When a neutral arsenic monovacancy (V<sub>As</sub>) (site 5 of 6) in rhombohedral Al<sub>7</sub>As<sub>6</sub>Sb (R3m) (pure-element reservoirs, 42-atom supercell) is calculated with PET-OMat-S+D3(BJ) (machine-learned potential), the ΔE<sub>f</sub> is 3.84 eV.

When a neutral oxygen interstitial (O<sub>i</sub>) in rhombohedral Cd<sub>2</sub>MgTe<sub>7</sub>Zn<sub>4</sub> (R3m) (pure-element reservoirs, 42-atom supercell) is calculated with SevenNet-l3i5 (machine-learned potential), the ΔE<sub>f</sub> is -0.39 eV.

We ran DFT-PBEsol on a neutral Ag vacancy (next to 8 Ag, 1 Mg and 3 Y) in MgYAg6 (C2/m) (32-atom cell, from the pure elements) and found that its ΔE<sub>f</sub> is 0.88 eV.

When a neutral oxygen monovacancy (V<sub>O</sub>) (site 2 of 4) in monoclinic Cu<sub>2</sub>MgO<sub>8</sub>P<sub>2</sub> (C2) (pure-element reservoirs, 52-atom supercell) is calculated with MACE-MPA-0+D3(BJ) (machine-learned potential), the ΔE<sub>f</sub> is 3.49 eV.